First-principles data

| compound | space group | system | theory | remark | result |
|---|---|---|---|---|---|
| Nb3Mn8Zn | P3m1 | - | HISS | - | calculated energy gap 0.00 eV |
| SrMnIn3 | Pm-3m | -1% uniaxial strain along [001] | r²SCAN+rVV10 | - | largest local spin magnetic moment μ_spin 3.146 Bohr magnetons |
| Al5In2As4P3 | R3m | - | DFT-r2SCAN | - | mean atomic volume 23.3 Å^3/atom |
| Mg2Sc2Pt3 | R-3m | +3% biaxial strain in the (0001) plane | TPSS | - | electronic density of states near the Fermi level (within about 0.2 eV) 0.572 states/eV per atom |
| InAl3Y2N6 | P1 | - | DFT-r2SCAN | doubtful | m_h* (harmonic average over directions) 1.749 m0 |
| AuZnTa6 | P4/mmm | - | PET-OMAD-S (machine-learned potential) | - | min. optical phonon freq. at Γ (imag. as negative) 29.81 cm^-1 |
| Al3PtY4 | Pmm2 | - | MACE-MPA-0 (machine-learned potential) | - | mean atomic volume 24.2 Å^3/atom |
| YNiCu | Pmma | +1% biaxial strain in the (100) plane | DFT (LDA) | - | electronic density of states near the Fermi level (within about 0.2 eV) 0.611 states/eV per atom; strain-induced change in total energy 0.776 meV per atom; average in-plane normal stress (+ tensile, − compressive) 0.860 GPa |
| VMo3S8 | P-6m2 | +1.5% biaxial strain in the (0001) plane, other dimensions held | vdW-DF2 | - | calculated energy gap 0.00 eV |
| cubic FeBaO3 | - | - | DFT (LDA) | - | electronic density of states near the Fermi level (within about 0.2 eV) 0.233 states/eV per atom; DOS spin polarization near E_F -19.11 %; largest local spin magnetic moment μ_spin 2.849 Bohr magnetons |
| HgCd3S4 | R3m | +3% biaxial strain in the (11-20) plane | DFT-r2SCAN | - | unit-cell edge length c 42.03 angstrom; mass per unit volume 5.238 g/cm³; mean nearest-neighbour (NN) spacing 2.573 angstrom; minimum first-shell distance around Hg 2.585 angstrom; first-shell Hg bond distance (max.) 2.598 angstrom; strain component in the direction normal to (11-20) -2.940 % |
| RuB | P-6m2 | at 1.5 GPa | DFT-PBEsol | - | electronic density of states near the Fermi level (within about 0.2 eV) 0.267 states/eV per atom; mean Fermi velocity ⟨v_F⟩ 6.760 10⁵ m/s |